Computed values

Compound  Space group  Functional  Formation enthalpy [eV/atom]  lab value
rock salt YSe  -  r²SCAN+rVV10  -2.04  -
thorium rhenium silicide ThReSi  P4/nmm, No. 129  DFT-PBE  -0.47  -
tetragonal LiYO₂  -  DFT-r2SCAN  -3.15  -
Ba₃Sc₂O₅S  P4/mmm, No. 123  DFT-r2SCAN  -3.26  -
β-B₂O₃  Cmc2₁, No. 36  DFT-r2SCAN  -2.53  B2O3 (hexagonal, P3121): formation enthalpy = -1272 kJ/mol
Sc-Ir-In compound ScIr₄In₄  R3̄m, No. 166  DFT (LDA)  -0.36  -
CsPt2Pb  P63/mmc  r²SCAN+rVV10  -0.13  -
terbium hafnium nickel antimonide TbHfNi₂Sb₂  P4̄m2, No. 115  DFT-r2SCAN  -0.80  -
nickel niobium selenide Ni₂NbSe₆  P3̄m1, No. 164  r²SCAN+rVV10  -0.54  -
molybdenum cobalt phosphide MoCoP  Pnma, No. 62  DFT-r2SCAN  -0.56  -
NaGaBr4  P212121  r²SCAN+rVV10  -1.25  -
ThOs₂SiC  Cmcm, No. 63  DFT-r2SCAN  -0.58  -